Simulation summary

Task: estimate the r2SCAN+rVV10 result for Cs2ThPo3 (C2/m, monoclinic).
Answer: theoretical least direct gap 2.20 eV and theoretical band gap with spin-orbit coupling 1.62 eV